DFT results

Cu2SSe3SiZn(0 1 0) (#8) (3.8-Å-thick slab) was studied in HSEsol, where its EA equals 3.24 eV.